Calculated properties

[r²SCAN on HSE06 geometries] rutile O2Ti (space group #136), Tc substituting for Ti, charge +1, spin 1, about C2 symmetry, nucleus: Tc with 6 O at 1.85 to 2.04 Å, part of the defect and with the most spin: net spin within the atom's Voronoi cell = 1.493 electrons
[PBEsol on HSE06 geometries] monoclinic HfO2 (space group #14), complex formed by W substituting for Hf and C substituting for O, charge -1, spin 1/2, on the O site with 4 Hf at a mean 2.20 Å, about C1 symmetry, nucleus: Hf with 6 O at 2.06 to 2.24 Å and 1 C at 2.29 Å, 3.53 Å from the atom with the most spin: net spin within the atom's Voronoi cell = -0.004 electrons
[r²SCAN on HSE06 geometries] orthorhombic N2OSi2 (space group #36), Mn substituting for Si, charge 0, spin 3/2, about C1 symmetry, nucleus: Si with 1 O at 1.62 Å and 3 N at 1.70 to 1.73 Å, 3.02 Å from the atom with the most spin: net spin within the atom's Voronoi cell = 0.014 electrons
[r²SCAN on HSE06 geometries] 3C-SiC (space group F-43m), Pt on Si's site, 3C polytype, charge -1, spin 3/2, about Td symmetry, nucleus: Si with 4 C at 1.85 to 1.90 Å, 3.1 Å from the atom with the most spin, mean of 12 alike: net spin within the atom's Voronoi cell = 0.029 electrons
[DD-PBE0 on HSE06 geometries] rutile O2Sn, Pd substituting for Sn, charge +1, spin 1/2, about C2v symmetry, nucleus: Sn with 6 O at 2.06 to 2.07 Å, 3.71 Å from the atom with the most spin, mean of 2 alike: net spin within the atom's Voronoi cell = 0.000 electrons
[r²SCAN on HSE06 geometries] θ-Al2O3 (space group #12), complex formed by a missing O atom and F substituting for O, charge 0, spin 1/2, on the O site with 3 Al at a mean 1.83 Å and the O site with 3 Al at a mean 1.79 Å, about C1 symmetry, nucleus: F with 3 Al at 1.92 to 2.14 Å, part of the defect, 2.14 Å from the atom with the most spin: net spin within the atom's Voronoi cell = 0.035 electrons
[DD-PBE0 on HSE06 geometries] ordered Hf0.5Zr0.5O2 (space group #7), complex formed by a missing O atom and W substituting for Hf, polar orthorhombic phase, Hf and Zr in alternate (001) planes, charge 0, spin 1, on the O site with 2 Hf and 2 Zr at a mean 2.19 Å, about C1 symmetry, nucleus: W with 6 O at 2.07 to 2.17 Å, part of the defect and with the most spin: net spin within the atom's Voronoi cell = 1.602 electrons
[PBEsol on HSE06 geometries] zinc-blende Si0.5Ge0.5, Pt substituting for Si, an ordered alloy, charge +1, spin 1/2, about C3v symmetry, nucleus: Ge with 4 Si at 2.40 to 2.41 Å, 6.12 Å from the atom with the most spin, mean of 3 alike (remark: sensitive to the k-mesh): net spin within the atom's Voronoi cell = 0.015 electrons